We ran r2SCAN meta-GGA on an ordered alloy with C on 1 of 8 Al sites in AlN [P63mc] (wurtzite structure, neutral Al7CN8 cell of symmetry P3m1, in tension along [0001], other stresses relaxed) (remark: run without spin, though a magnetic state lies lower at the highest stress) and found that its true stress at 8.4% tensile strain is 25.0 GPa.
When an ordered substitutional alloy with Sn occupying 1/16 of the C sites in C [Fd-3m] (neutral C15Sn cell of symmetry F-43m, in tension along [111], other stresses relaxed) is calculated with DFT (PBEsol), the true stress at 1% tensile strain is 5.65 GPa, the true stress at 2.5% tensile strain is 12.5 GPa, the true stress at 3.8% tensile strain is 16.3 GPa, the true stress at 4.4% tensile strain is 17.6 GPa, the true stress at 5% tensile strain is 18.3 GPa and the true stress at 5.5% tensile strain is 18.5 GPa.
We ran DFT (PBEsol) on Si [Fd-3m] (in uniaxial strain normal to (100), lateral lattice held) and found that its true stress at 36% tensile strain is 26.3 GPa.
When an ordered alloy with P on 1 of 4 As sites in GaAs [F-43m] (neutral Ga4As3P cell of symmetry P-43m, in tension along [111], other stresses relaxed) is calculated with r2SCAN meta-GGA, the true stress at 15% tensile strain is 13.9 GPa and the true stress at 17.5% tensile strain is 13.4 GPa.
When Ge [Fd-3m] (in uniaxial strain normal to (100), lateral lattice held) is calculated with RPBE, the true stress at 36% tensile strain is 13.7 GPa and the true stress at 39% tensile strain is 13.5 GPa.
When CoSi2 [Fm-3m] (fluorite-type structure, in uniaxial strain normal to (111), lateral lattice held) is calculated with RPBE, the true stress at 18% tensile strain is 24.8 GPa, the true stress at 21% tensile strain is 27.6 GPa and the true stress at 24% tensile strain is 29.8 GPa.
When strontium titanium oxide (SrTiO<sub>3</sub>) [Pm-3m] (cubic perovskite structure, in tension along [111], other stresses relaxed) is calculated with DFT (PBEsol) (remark: in r2SCAN the structure is unstable, or nearly so, even before it's strained), the true stress at 45% tensile strain is 57.9 GPa, the true stress at 47.5% tensile strain is 57.8 GPa, the true stress at 50% tensile strain is 57.2 GPa and the true stress at 52.5% tensile strain is 56.5 GPa.
We ran DFT (PBEsol) on tantalum nitride (TaN) [P-6m2] (WC-type structure, under a constant hydrostatic pressure of 8 GPa, in tension along [0001], other stresses relaxed, stress and strain counted from the hydrostatic state) and found that its true stress at 15% tensile strain is 91.0 GPa.